Calculated properties

InGa3P3Sb in P3m1 (-1.6% biaxial strain in the (11-20) plane) was studied in PET-OMat-S (machine-learned potential) (remark: without LO-TO splitting), where its maximum zone-center phonon frequency (no LO-TO splitting) equals 359 cm-1. Within HSE06, HfRhNiZn in I-4m2 is found to have a bulk modulus of 176 GPa. Within GAM, Cu3Au-type Pt3V (+1.5% uniaxial deformation along [001]) (remark: doubtful) is found to have a magnetization M of 0.31 Bohr magnetons per atom. In the lab, unstrained Pt3V (Cu3Au type, Pm-3m) shows a saturation moment per atom of 0.0253 μB (atomically ordered). Within HSE06, Al5AsSb4 in R3m (+2% uniaxial deformation along [1-100]) is found to have a calculated electronic band gap of 0.98 eV.